Ir (Fm-3m), free-standing 1.36 nm thick (110) film, 10 atomic layers, 300 K, current along [001] | PBEsol + non-self-consistent spin-orbit coupling on rescaled r2SCAN geometries (remark: not checked against measurements) | Sharvin conductance per unit width with E_F shifted by -0.2 eV: 16.3 G₀/nm | Sharvin conductance per unit width with E_F shifted by -0.1 eV: 17.5 G₀/nm | Sharvin conductance per unit width with E_F shifted by +0.1 eV: 18.3 G₀/nm | Sharvin conductance per unit width with E_F shifted by +0.2 eV: 18.2 G₀/nm